orthorhombic MgSe$_2$O$_5$ (space group Pbcn, No. 60); r2SCAN+rVV10; net magnetic moment 0.0 μB per atom
orthorhombic HfGe (space group Cmcm, No. 63); DFT (r2SCAN); density 11.54 g/cm³; energy above competing phases 23 meV/atom; cohesive energy 5.83 eV/atom; states at Fermi level 0.30 per eV per atom
rhombohedral Fe$_2$Ni$_7$S$_8$ (space group R-3m, No. 166); DFT (r2SCAN); formation energy -0.5 eV per atom
TlBa2NbO6 (space group R-3); G0W0 from r2SCAN (with r2SCAN's spin-orbit coupling added); calculated least direct gap by G0W0 with spin-orbit coupling 4.11 eV; calculated excess of the least direct gap over the band gap by G0W0 with spin-orbit coupling 0.19 eV
monoclinic SnZnCu$_2$Te$_2$Se$_2$(3 1 -1) slab (space group C2, No. 5); r2SCAN+rVV10; surface energy 0.5 J/m²
triclinic BaGeSe$_2$ (space group P1, No. 1); r2SCAN+rVV10; net magnetic moment 0.0 μB per atom
trigonal Hf$_5$N$_4$ (space group P-3m1, No. 164); DFT (r2SCAN); density 13.61 g/cm³; energy above competing phases 21 meV/atom; cohesive energy 7.39 eV/atom; states at Fermi level 0.31 per eV per atom
orthorhombic BeCdSi$_2$N$_4$ (space group Pmn2$_1$, No. 31); r2SCAN+rVV10; bulk modulus 192 GPa
trigonal PS$_2$ (space group P-3m1, No. 164); r2SCAN+rVV10, harmonic; lowest optical phonon at Γ (negative if imaginary) by r2SCAN 239 cm⁻¹; highest phonon at Γ without the LO shift by r2SCAN 534 cm⁻¹; lowest phonon among the waves that double the cell (negative if imaginary) by r2SCAN 28 cm⁻¹; most imaginary phonon (negative, or 0 if there is none) by r2SCAN 0 cm⁻¹; top of the phonon spectrum by r2SCAN 542 cm⁻¹; mean phonon frequency by r2SCAN 242 cm⁻¹
tetragonal RhNb$_2$B$_2$ (space group P4/mnc, No. 128); DFT (r2SCAN); density 8.66 g/cm³; energy above competing phases 76 meV/atom; cohesive energy 6.83 eV/atom; states at Fermi level 0.63 per eV per atom
orthorhombic CaNaKSiS$_4$ (space group I2$_1$2$_1$2$_1$, No. 24); DFT (r2SCAN); lattice thermal conductivity along a at 300 K by the Boltzmann equation in r2SCAN 1.35 W/(m K); lattice thermal conductivity along b at 300 K by the Boltzmann equation in r2SCAN 1.61 W/(m K); lattice thermal conductivity along c at 300 K by the Boltzmann equation in r2SCAN 1.50 W/(m K); free path beyond which half of the heat is carried at 300 K by the Boltzmann equation in r2SCAN 13.1 nm; mean lattice thermal conductivity with one isotope of each element at 300 K by the Boltzmann equation in r2SCAN 1.51 W/(m K); share of the heat-carrying phonons' scattering that is by four-phonon collisions at 300 K by the Boltzmann equation in r2SCAN 8.6 %
triclinic Bi$_2$SiTeO$_8$ (space group P-1, No. 2); hybrid DFT (HSE06); calculated least direct gap 4.16 eV